DFT results

At the r2SCAN meta-GGA level, Ta4FeAl (P4/mcc) shows a bare plasma frequency ω_pl of 1.76 eV, a v_F,rms of 1.71 ×10⁵ m/s, a figure of merit ρ_0λ of 29.2 ×10⁻¹⁶ Ω m², a smallest intraband plasma frequency of 1.67 eV, a largest intraband plasma frequency of 1.80 eV and a ρ_0λ along the best axis of 27.7 ×10⁻¹⁶ Ω m².